DFT results

Compound & Space group & Case & Functional & Remark & Lowest stable charge [e] \\
\hline
ordered In$_{0.25}$Al$_{0.75}$As & #215 & W$_\text{i}$ center, alloy with an ordered atomic arrangement & r2SCAN with HSE06 band edges & a lower state may be missing & 0.00 \\
tetragonal PTO & - & Ir$_\text{Pb}$ center & DFT-HSE06 & - & -1 \\
stibnite Sb2S3 & Pnma & interstitial Au & r2SCAN+rVV10 with HSE06 band edges & a lower state may be missing; a further charge may be stable & -1 \\
silicon carbodiimide nitride (Si$_{2}$CN$_{4}$) & #41 & P$_\text{i}$ center & r2SCAN with HSE06 band edges & a lower state may be missing; a further charge may be stable; the carriers may be the host's own; a charge may not be stable & -3 \\
Al7BN8 & Cm & Sc on Al's site, an ordered alloy, on the 4b site with 4 N neighbours at a mean 1.90 Å & r2SCAN with HSE06 band edges & a charge may not be stable; the carriers may be the host's own; a further charge may be stable & -2 \\
zinc-blende GaSb & F-43m & Bi on Ga's site & DD-RSH-CAM & - & 0.00 \\
rhombohedral BTO & #160 & Mg$_\text{Ba}$ center & DD-RSH-CAM & a further charge may be stable & 0.00 \\
monoclinic hafnia & #14 & C$_\text{i}$ center & DFT-HSE06 & a lower state may be missing; a further charge may be stable; this method missed its lab check & -2 \\